DFT results

r2SCAN+rVV10 gives RbMgPdCl$_6$ (C2) a CBM effective mass of 8.90 mₑ. r2SCAN+rVV10 gives CsRb$_2$CdBr$_5$ (I4/mcm) a CBM effective mass of 0.49 mₑ. r2SCAN+rVV10 predicts that BaCdSb (C2/m) has a CBM effective mass of 0.35 mₑ. r2SCAN+rVV10 gives KEuPS$_4$ (Pnma) a CBM effective mass of 1.00 mₑ. r2SCAN+U gives CoRuF$_6$ (P1) a CBM effective mass of 34.00 mₑ. r2SCAN+rVV10 predicts that K2BaSiTe4 (I-42m) has a CBM effective mass of 0.40 mₑ. r2SCAN+rVV10 predicts that TlPrP$_2$S$_7$ (P2$_1$/c) has a CBM effective mass of 2.40 mₑ. DFT-r2SCAN gives Ba2PmAg5S6 (C2/m) a CBM effective mass of 0.60 mₑ.